Simulation summary

1. europium iron cobalt phosphide EuFeCoP₂ (space group I4̄m2, tetragonal): PBEsol (remark: without LO-TO splitting) maximum zone-center phonon frequency (no LO-TO splitting) 418 cm^-1
2. NiAuBi₂ intermetallic (space group P3̄m1, trigonal): HSE06 (remark: doubtful: differences from other cells or methods may come from unequal k-meshes, smearings or other settings; without LO-TO splitting) maximum zone-center phonon frequency (no LO-TO splitting) 173 cm^-1
3. Hg₂SeTe (space group P3m1, trigonal): MACE-MPA-0 (machine-learned potential) (remark: without LO-TO splitting) maximum zone-center phonon frequency (no LO-TO splitting) 152 cm^-1
4. As₂Se₃ (space group C2/m, monoclinic), +3% [100] uniaxial strain, lateral dimensions fixed: PET-OMat-S+D3(BJ) (machine-learned potential) (remark: without LO-TO splitting) maximum zone-center phonon frequency (no LO-TO splitting) 246 cm^-1
5. HfTaAu (space group P4/nmm): MACE-MPA-0 (machine-learned potential) (remark: without LO-TO splitting) maximum zone-center phonon frequency (no LO-TO splitting) 139 cm^-1
6. magnesium gallium tin nitride MgGa₂SnN₄ (space group I4̄2m, tetragonal): PBEsol (remark: without LO-TO splitting) maximum zone-center phonon frequency (no LO-TO splitting) 648 cm^-1
7. Cu₂SbAsS₈ (space group C2, monoclinic), lattice fixed to that of Cu₂SbPS₈: rVV10 (remark: without LO-TO splitting) maximum zone-center phonon frequency (no LO-TO splitting) 420 cm^-1
8. Sn₂CdSe₂Te (space group P3m1, trigonal), under biaxial strain of +1.5% in the (0001) plane: PBEsol (remark: without LO-TO splitting) maximum zone-center phonon frequency (no LO-TO splitting) 144 cm^-1